Compound  Symmetry  Functional  Remark  Formation energy per atom [eV per atom]
K2ScO6Cl  Fm-3m  RPA@r2SCAN  -  -1.05
Zn6SeTe3S2  C2, no. 5  DFT (LDA)  doubtful: it includes the strain energy of another functional's geometry  -0.27
SiSeS  P21, no. 4  r2SCAN+D4  -  -0.66
CaGa3Al4  P4/mmm  DFT (r2SCAN)  -  -0.20
ScPtAg  I4mm, no. 107  rev-vdW-DF2  -  -0.74
Ti3NbGa2N2  P3m1  hybrid DFT (HSE06)  -  -1.19
HgCd2Sn2Te5  Imm2, no. 44  hybrid DFT (HSE06)  -  -0.28
YScV2O8  I-4, no. 82  DFT-PBEsol  -  -2.99
CaAu2F8  C2/m, no. 12  BEEF-vdW  -  -1.95
ScRhCuAl  F-43m, no. 216  PET-OMAD-S (machine-learned potential)  -  -0.69
Y2SnMoO8  I-4, no. 82  DFT (r2SCAN)  -  -2.86
Cs2SnCl2I2  I4/mmm, no. 139  r2SCAN+rVV10  doubtful: it includes the strain energy of another functional's geometry  -1.70
Ga3BP3Sb  P3m1, no. 156  RPA@r2SCAN  -  -0.10
Sr3CaHg2Ge2  P-4m2, no. 115  hybrid DFT (HSE06)  -  -0.58
LaAlGe2  P-3m1  DFT (r2SCAN)  -  -0.63
Li2LaBiSe4  P2/m, no. 10  PET-MAD-S 1.6+D3(BJ) (machine-learned potential)  -  -1.42